First-principles data

compound	symmetry	system	theory	remark	result
Ba2CaPd3O6	Fmmm, #69	at a temperature of 300 K	r²SCAN	-	κph 1.5 W/mK; lattice thermal conductivity without isotope scattering 1.5 W/mK; lattice thermal conductivity including grain-boundary scattering (100 nm grains) 1.4 W/mK; lattice contribution to the thermal diffusivity 0.68 mm²/s; heat-capacity-weighted relative anharmonic linewidth (% of phonon frequency) 3.8
ScZrCo2Al	Imm2, #44	-	r2SCAN with spin–orbit coupling	-	magnetic anisotropy constant K 0.094 MJ/m³; MCA energy 0.023 meV per magnetic atom
MnHfV2O6	P1, #1	-	r2SCAN with spin–orbit coupling	-	magnetic anisotropy constant K 0.0080 MJ/m³; MCA energy 0.0018 meV per magnetic atom
Hf2AuGa3	Cm, #8	-	r²SCAN	-	distance to the convex hull 30 meV atom⁻¹
Fm-3m CaSe(100)/Fm-3m PbSe(100) junction	-	-	r2SCAN+rVV10 with HSE06 band edges	this method missed its lab check	conduction-band edge of CaSe above that of PbSe 1.56 eV
SiSe2	P21/c, #14	Mn(Si), Wyck. 4e, frac. coords 0.12 0.06 0.12, defect's lowest-energy growth limit	r2SCAN+rVV10 with HSE06 band edges	-	formation energy (charge +1, Fermi level at VBM) 1.11 eV; formation energy (charge 0, Fermi level at VBM) 1.26 eV
Cr3GaC2	P63/mmc, #194	-	r2SCAN with spin–orbit coupling	-	magnetic anisotropy constant K -0.28 MJ/m³; MCA energy -0.038 meV per magnetic atom
Ba2MnIr3O12	R-3m, #166	recoil-free γ-ray resonance absorption by iridium-193	r²SCAN	-	ΔEQ(Ir) -3.75 mm/s; electric field gradient Vzz at Ir -23.9 ×10²¹ V/m²; ηQ(Ir) 0.31
Hf2VAl	P4/mmm, #123	-	r2SCAN with spin–orbit coupling	-	mL(Hf) with spins along the c direction -0.034 μB; mL(V) with spins along the c direction -0.140 μB; mL(Al) with spins along the c direction 0.000 μB; aluminum orbital moment m_orb for S ∥ a 0.003 μB
Pm-3m Ti3InN(100) on a Pm-3m KMgH3(100) substrate	-	-	r2SCAN+rVV10	this method failed a lab check: work of separation	work of interfacial separation 2.16 J/m²
P-62m Pd2Si(10-10) on an I41/amd CaCrO4(100) substrate	-	-	r2SCAN+rVV10	this method failed a lab check: work of separation	work of interfacial separation 1.21 J/m²
LaPt4Si12	Im-3, #204	-	r²SCAN	-	electric field gradient Vzz at Pt 7.98 ×10²¹ V/m²; ηQ(Pt) 0.00
Ba2ZrSnO6	Fm-3m, #225	n-type conduction	HSE06 with spin–orbit coupling	-	(PF/τ)_max (300 K) 8.6 ×10¹⁰ W/(m K² s); (PF/τ)_max (600 K) 31 ×10¹⁰ W/(m K² s); (PF/τ)_max (900 K) 59 ×10¹⁰ W/(m K² s)
CsNb4Cl11	Pmma	-	r2SCAN shifted to the HSE06 gap	-	589 nm absorption coefficient due to k-conserving transitions 2.4 per μm
SrCa2Ga	Pnma	-	r²SCAN	-	electric field gradient Vzz at Sr -5.50 ×10²¹ V/m²; ηQ(Sr) 0.96; size of the Sr NMR quadrupolar coupling CQ 40.6 MHz; highest Sr NQR frequency 6.23 MHz; electric field gradient Vzz at Ca 2.83 ×10²¹ V/m²; ηQ(Ca) 0.40
SnGe4Te4Se	R3m	-	r2SCAN+rVV10 and r2SCAN	-	electron effective mass including polaronic renormalisation 0.20 m₀
CaMg2MoN4	Pmn21, #31	-	r²SCAN	-	electron effective mass including polaronic renormalisation 4.2 m₀; polaron-renormalized hole effective mass 8.1 m₀
AuSe	C2/c, #15	-	r²SCAN	-	T_lum (film thickness 10 nm) 38 %
Ce3Ru2Au2Si4	Immm	-	r²SCAN	-	electric field gradient Vzz at Au 38.6 ×10²¹ V/m²; ηQ(Au) 0.15
non-crystalline Ge17Sb39Te44 (at.%)	-	-	r2SCAN with HSE06's shift	a learned potential made the glass; this method failed a lab check: Tauc gap, between like materials	computed optical gap E_opt from Tauc extrapolation 0.412 eV
C14 YMg2	P63/mmc	neutral Y vacancy, Y-rich	r²SCAN	ends as Mg on Y's site beside a vacancy of Mg	formation enthalpy 1.61 eV
InTeS	P21/c, #14	hole-type charge carriers	r2SCAN with spin–orbit coupling	The undoped crystal's own electrons and holes change the coefficient by 10 μV/K or more up to 10¹⁹ per cm³ at 300 K, up to 10²⁰ at 600 K and up to 10²⁰ at 900 K, and the second set's often at heavier doping and lower temperature too. Those values hang on the gap, and on giving electrons and holes the same relaxation time. r2SCAN usually makes a gap too narrow. HSE06 gives these bands a gap of 0.46 eV	S (900 K, doping 1e+18 cm⁻³) 20 μV/K
Ce2(CN2)N2	P-3m1	at 300 K	r²SCAN	-	percent 4-phonon contribution to τ⁻¹ of heat-carrying phonons 7
RbTlFe2I8	C2/m, #12	-	r2SCAN+U+rVV10	-	magnitude of the Fe spin magnetic moment with spin-orbit coupling 3.80 μB
RbAuH	Cmmm, #65	-	r2SCAN+rVV10	-	size of the Au NMR quadrupolar coupling CQ 1220 MHz; highest Au NQR frequency 611 MHz
MgNiPt4Ga2	P4/mmm, #123	-	r²SCAN	-	electric field gradient Vzz at Pt 15.2 ×10²¹ V/m²; ηQ(Pt) 0.63
BaTe4O9	C2/c, #15	vanadium-on-Te substitution, Wyckoff site 8f, x = 0.11, y = 0.17, z = 0.28	r2SCAN with HSE06 band edges	-	zero-phonon line for hole capture in charge state 0 2.46 eV; E_rel (h⁺ capture at q = 0) 1.23 eV; ⟨ħω⟩ (h⁺ capture, initial q = 0) 66 meV; lower-bound estimate of the Huang–Rhys parameter S for hole trapping in charge state 0 18.6; classical barrier ΔEb for non-radiative hole capture in the 0 charge state 0.31 eV; Eem (radiative h⁺ capture, initial charge 0) 1.23 eV
NiRu4Ir4	I4/mmm, #139	recoil-free γ-ray resonance absorption by iridium-193	r²SCAN	-	ΔEQ(Ir) 0.67 mm/s; electric field gradient Vzz at Ir 4.31 ×10²¹ V/m²; ηQ(Ir) 0.25
Zn2Ni3O8	C2/m	(201) surface, ending in half a plane of Ni over 2 O, from the bulk band edges	r2SCAN+U	-	surface ionization energy 6.51 eV
Ba3SrGe2	Ibam	-	HSE06 with spin–orbit coupling	-	undoped thermopower at 300 K with ∇T along b 15 μV/K
Li4MnCl6F	I-4m2, #119	-	r2SCAN with spin–orbit coupling	-	mL(Mn) with spins along the c direction -0.008 μB; manganese orbital moment m_orb for S ∥ a 0.004 μB
C36H44	P-1, #2	-	r2SCAN+rVV10 shifted to the HSE06 gap	-	constringence 7.0